DFT results

With r2SCAN+rVV10, we obtain for hexagonal Zr₂InN(0001)/cubic Cu(111) a separation work of 4.08 J/m2, a shortest nearest-neighbour distance across the interface of 2.56 Å and a V_CPD of -0.325 eV.
Calculations on cubic RbBr(100)/hexagonal CdS(101̄0), lattice match 2 with r2SCAN+rVV10 yield a separation work of 0.284 J/m2, a shortest nearest-neighbour distance across the interface of 2.79 Å and an interface dipole of -1.27 eV.
With r2SCAN+rVV10, we obtain for Fm-3m Cu(111) on Fm-3m K2O(111), fit 2 (remark: this method failed a lab check: work of separation) a separation work of 0.573 J/m2.
With r2SCAN+rVV10, we obtain for tetragonal ZrGeO₄(103)/orthorhombic RuAl₂(111) a separation work of 3.24 J/m2, a shortest nearest-neighbour distance across the interface of 1.82 Å and an interface dipole of 0.884 eV.
Calculations on cubic LaRu₂(111)/rhombohedral Sb₂Te₃(0001) with r2SCAN+rVV10 (remark: this method failed a lab check: work of separation) yield a separation work of 2.30 J/m2.
With r2SCAN+rVV10, we obtain for tetragonal K₂PdCl₄(100)/cubic GaAs(111)B a separation work of 0.231 J/m2, a shortest nearest-neighbour distance across the interface of 2.40 Å and an interface dipole of -1.76 eV.
Calculations on hexagonal BN(0001)/rhombohedral NaYS₂(0001) with r2SCAN+rVV10 yield a separation work of 0.298 J/m2, a shortest nearest-neighbour distance across the interface of 2.61 Å and an interface dipole of 0.172 eV.
With r2SCAN+rVV10, we obtain for tetragonal LaOF(001)/cubic BaSnO₃(100) a separation work of 1.99 J/m2, a shortest nearest-neighbour distance across the interface of 1.99 Å and an interface dipole of 1.64 eV.
With r2SCAN+rVV10, we obtain for orthorhombic FeAs₂(101)/cubic BaZrO₃(100) a separation work of 1.21 J/m2, a shortest nearest-neighbour distance across the interface of 1.95 Å and an interface dipole of 1.61 eV.
With r2SCAN+rVV10, we obtain for tetragonal PdHg(110)/tetragonal PbTiO₃(100) (remark: this method failed a lab check: work of separation) a separation work of 0.919 J/m2.
With r2SCAN+rVV10, we obtain for InSe(0001) [P6₃/mmc]/rhombohedral CrGeTe₃(0001) a separation work of 0.273 J/m2, a shortest nearest-neighbour distance across the interface of 3.83 Å and an interface dipole of 0.0652 eV.
With r2SCAN+rVV10, we obtain for cubic Ti₃AlC(100)/cubic Ti₃InN(100) a separation work of 5.01 J/m2, a shortest nearest-neighbour distance across the interface of 2.10 Å and a V_CPD of 0.699 eV.